{"formula": "SrAl₂ZrO₆", "sg": "P4/mmm, no. 123", "xc": "GW (G₀W₀@PBEsol)", "calculated band gap [eV]": 3.22}